DFT results

r²SCAN gives an O atom (bonded to 3 Ga; 1.99 Å from the defect) at an O vacancy holding one H (charge -1; as H on metal; the missing O was bonded to 1 In and 3 Ga; nearest metals Ga at 1.8 Å, Ga at 2.0 Å, In at 2.5 Å, Ga at 2.5 Å and Ga at 3.1 Å) in amorphous In-Ga-Zn oxide (In:Ga:Zn = 1:4:1) (remark: not checked against measurements; a learned potential made the glass; metals trap two of the electrons, and in HSE06 such forms are almost never as stable as charge +1; without the cell's charged background, about 0.2 eV higher per unit of positive charge; with the core hole its sign may differ) an initial-state ΔBE(O 1s) vs. the O mean in the defect-free film of -0.42 eV and an initial-state ΔBE(O 1s) vs. the same atom without the defect of 0.08 eV.
r²SCAN predicts that an O atom (bonded to 4 In; 2.49 Å from the defect) at two interstitial H from a split H2 (charge 0; as one H on metal and a hydroxyl; the metals nearest to either H are In at 1.9 Å, In at 2.1 Å, In at 2.6 Å, In at 2.6 Å and In at 3.1 Å) in amorphous-phase In2O3 (remark: not checked against measurements; a learned potential made the glass; includes a lasting rearrangement of the glass; with the core hole its sign may differ) has an initial-state ΔBE(O 1s) vs. the O mean in the defect-free film of 0.18 eV and an initial-state ΔBE(O 1s) vs. the same atom without the defect of -0.43 eV.
r²SCAN gives an O atom (bonded to 1 In and 2 Ga; 2.82 Å from the defect) at an O vacancy with one H 3.4 Å away (charge -1; as H on metal; the missing O was bonded to 2 In, 1 Ga and 1 Zn; the metals nearest to the vacant site are In at 1.5 Å, In at 1.8 Å, In at 2.6 Å, In at 2.8 Å and Ga at 3.4 Å) in non-crystalline In–Ga–Zn oxide with [In]:[Ga]:[Zn] = 2:3:1 (remark: not checked against measurements; a learned potential made the glass; metals trap two of the electrons, and in HSE06 such forms are almost never as stable as charge +1; without the cell's charged background, about 0.2 eV higher per unit of positive charge; with the core hole its sign may differ) an initial-state ΔBE(O 1s) vs. the O mean in the defect-free film of 0.08 eV and an initial-state ΔBE(O 1s) vs. the same atom without the defect of 0.12 eV.
r²SCAN predicts that an O atom (bonded to 2 In and 1 Ga; 3.50 Å from the defect) at an O vacancy holding two H (charge 0; as two H on metals; the missing O was bonded to 4 In; nearest metals In at 2.2 Å, In at 2.2 Å, In at 2.3 Å, In at 2.4 Å and Ga at 3.7 Å) in indium gallium oxide (amorphous, 2 In per 1 Ga) (remark: not checked against measurements; a learned potential made the glass; with the core hole its sign may differ) has an initial-state ΔBE(O 1s) vs. the O mean in the defect-free film of -0.53 eV and an initial-state ΔBE(O 1s) vs. the same atom without the defect of 0.01 eV.
r²SCAN gives an O atom (bonded to 2 In and 2 Zn; 3.45 Å from the defect) at interstitial H (charge +1; as a hydroxyl; nearest metals Zn at 2.2 Å, In at 2.5 Å, In at 2.7 Å, Zn at 2.8 Å and Zn at 2.9 Å) in indium zinc oxide (amorphous, 1 In per 2 Zn) (remark: not checked against measurements; a learned potential made the glass; without the cell's charged background, about 0.2 eV higher per unit of positive charge; with the core hole its sign may differ) an initial-state ΔBE(O 1s) vs. the O mean in the defect-free film of -0.04 eV and an initial-state ΔBE(O 1s) vs. the same atom without the defect of -0.04 eV.
r²SCAN gives an O atom (bonded to 3 In and 1 Zn; 3.63 Å from the defect) at an O vacancy holding two H (charge +2; as one H on metal and a hydroxyl; the missing O was bonded to 2 In and 1 Ga; nearest metals Ga at 1.8 Å, In at 2.0 Å, In at 2.3 Å, In at 3.2 Å and In at 3.5 Å) in non-crystalline In–Ga–Zn oxide with [In]:[Ga]:[Zn] = 10:1:1 (remark: not checked against measurements; a learned potential made the glass; without the cell's charged background, about 0.2 eV higher per unit of positive charge; with the core hole its sign may differ) an initial-state ΔBE(O 1s) vs. the O mean in the defect-free film of -0.19 eV and an initial-state ΔBE(O 1s) vs. the same atom without the defect of 0.06 eV.
r²SCAN gives an O atom (bonded to 3 Ga; 3.19 Å from the defect) at an O vacancy (charge +2; the missing O was bonded to 1 In and 2 Ga; nearest metals Ga at 2.5 Å, In at 2.7 Å, In at 3.4 Å, Ga at 3.6 Å and Ga at 3.7 Å) in indium gallium oxide (amorphous, 1 In per 5 Ga) (remark: not checked against measurements; a learned potential made the glass; includes a lasting rearrangement of the glass; without the cell's charged background, about 0.2 eV higher per unit of positive charge; with the core hole its sign may differ) an initial-state ΔBE(O 1s) vs. the O mean in the defect-free film of -0.51 eV and an initial-state ΔBE(O 1s) vs. the same atom without the defect of -0.46 eV.
r²SCAN gives an O atom (bonded to 3 In and 1 Zn; 3.09 Å from the defect) at an O vacancy (charge 0; the missing O was bonded to 3 In and 1 Zn; nearest metals Zn at 1.7 Å, In at 2.0 Å, In at 2.2 Å, In at 2.8 Å and Zn at 3.0 Å) in non-crystalline In–Ga–Zn oxide with [In]:[Ga]:[Zn] = 5:1:3 (remark: not checked against measurements; a learned potential made the glass; it may ionize in a larger cell; with the core hole its sign may differ) an initial-state ΔBE(O 1s) vs. the O mean in the defect-free film of 0.02 eV and an initial-state ΔBE(O 1s) vs. the same atom without the defect of -0.01 eV.
r²SCAN predicts that an O atom (bonded to 2 Ga and 1 Zn; 3.87 Å from the defect) at an O vacancy with one H 4.2 Å away (charge -1; as H on metal; the missing O was bonded to 2 In and 1 Zn; the metals nearest to the vacant site are In at 1.6 Å, In at 1.8 Å, Zn at 2.2 Å, Zn at 2.6 Å and In at 3.4 Å) in InGaZnO4 (amorphous, low density, 5.24 g/cm³) (remark: not checked against measurements; a learned potential made the glass; metals trap two of the electrons, and in HSE06 such forms are almost never as stable as charge +1; without the cell's charged background, about 0.2 eV higher per unit of positive charge; with the core hole its sign may differ) has an initial-state ΔBE(O 1s) vs. the O mean in the defect-free film of -0.48 eV and an initial-state ΔBE(O 1s) vs. the same atom without the defect of 0.13 eV.
r²SCAN gives an O atom (bonded to 4 In; 3.53 Å from the defect) at interstitial H (charge -1; as a hydroxyl; nearest metals In at 2.6 Å, In at 2.6 Å, In at 3.0 Å, In at 3.0 Å and Ga at 3.2 Å) in indium gallium oxide (amorphous, 3 In per 1 Ga) (remark: not checked against measurements; a learned potential made the glass; it may ionize in a larger cell; metals trap two of the electrons, and in HSE06 such forms are almost never as stable as charge +1; includes a lasting rearrangement of the glass; without the cell's charged background, about 0.2 eV higher per unit of positive charge; with the core hole its sign may differ) an initial-state ΔBE(O 1s) vs. the O mean in the defect-free film of 0.18 eV and an initial-state ΔBE(O 1s) vs. the same atom without the defect of 0.04 eV.
r²SCAN gives an O atom (bonded to 2 Ga and 1 Zn; 3.07 Å from the defect) at an O vacancy holding one H (charge +1; as H on metal; the missing O was bonded to 2 In and 2 Zn; nearest metals Zn at 2.0 Å, In at 2.3 Å, In at 2.3 Å, Zn at 3.0 Å and Zn at 3.1 Å) in non-crystalline In–Ga–Zn oxide with [In]:[Ga]:[Zn] = 2:1:3 (remark: not checked against measurements; a learned potential made the glass; without the cell's charged background, about 0.2 eV higher per unit of positive charge; with the core hole its sign may differ) an initial-state ΔBE(O 1s) vs. the O mean in the defect-free film of 0.36 eV and an initial-state ΔBE(O 1s) vs. the same atom without the defect of 0.18 eV.
r²SCAN predicts that an O atom (bonded to 2 Ga and 1 Zn; 3.49 Å from the defect) at an O vacancy (charge 0; the missing O was bonded to 2 Ga and 1 Zn; nearest metals Ga at 1.2 Å, Ga at 1.6 Å, Zn at 2.5 Å, Ga at 3.1 Å and Ga at 3.3 Å) in gallium zinc oxide (amorphous, 5 Ga per 1 Zn) (remark: not checked against measurements; a learned potential made the glass; with the core hole its sign may differ) has an initial-state ΔBE(O 1s) vs. the O mean in the defect-free film of -0.03 eV and an initial-state ΔBE(O 1s) vs. the same atom without the defect of 0.14 eV.